Simulation summary

RPBE at r²SCAN's lattice predicts that the oxygen self-interstitial paired with silicon replacing aluminum in α-Al2O3 in R-3c (charge +1, C1 symmetry, local vibrational mode: the 2nd highest of 2, shared by the defect's O and Si) (remark: its lab check passed, but had no case like this) has a harmonic wavenumber of 921 cm-1. r²SCAN ΔSCF gives the O atom (of those within 4 Å) whose 1s level changes most at interstitial H (charge -1) in amorphous In-Ga-Zn-O (In:Ga:Zn = 4:1:1) (remark: not checked against measurements; a learned potential made the glass; some sites aren't minima in HSE06; some sites include a lasting rearrangement of the glass; most sites probably have a lower form) a scatter (1σ) of the core-level O 1s binding-energy shift (over 28 sites) of 0.41 eV. r²SCAN+rVV10 on rev-vdW-DF2 geometries gives an ordered monolayer of the aminosilane C10H12F5NSi (O-H* + R-SiMe2(NMe2) → O-SiMe2R* + HNMe2, R = pentafluorophenyl) on α-quartz SiO2(0001) with 9.7 geminal silanols per nm² (3.25 molecules per nm², 2 per cell) (remark: this kind of calculation missed its lab check; such changes were mostly too negative; includes a rearrangement of the surface) a change in work function on coating (the step in the vacuum level, with no band bending) of 0.05 eV. r2SCAN gives an N vacancy near the interface of SiO2 on Si3N4 (model 2) (2.2 Å into the amorphous Si3N4 from interface 2, at a site bonded to 3 Si) (remark: one site in one model; one charge is only metastable; the glass itself may hold the carrier; the defect moves or rebonds away from this site; the same calculation in HSE06 missed its lab check) a transition level above valence band of amorphous Si3N4 (-1/-3) of 3.62 eV. rev-vdW-DF2 predicts that an ordered monolayer of the alkyne C20H38 (R-C≡CH → RCC* + ½ H2, R = octadecyl) on (111) face of bare rhodium (remark: this kind of calculation missed its lab check) has a packing density with the lowest energy per molecule (out of 4.02, 4.6 and 5.36) of 4.02 molecules/nm². HSE06 predicts that a selenium vacancy in 2H-WSe2 (total magnetization (μB): 0 for q = 0, 1 for q = -1) has a transition level above valence band (0/-1) of 1.13 eV and a transition level below conduction band (0/-1) of 0.31 eV. r2SCAN predicts that a nitrogen vacancy paired with carbon replacing nitrogen in θ-TaN (most stable configuration on the diffusion path) (remark: a rival form or path lies close; not checked against measurements) has a relaxation volume of 1.1 Å³. harmonic transition-state theory on RPBE//rev-vdW-DF2 predicts that the reaction Mo(C2H5)Cp2Cl* → Mo(C2H4)Cp2Cl* + H* on Mo(110) (remark: an adsorbate's ring lies on the surface, and has nearly left its metal; the barrier may be far too high, as the path may not begin at the reactant's lowest pose) has a log10 of the backward rate constant in s⁻¹ (300 °C, per site at unit coverages) of 0.1.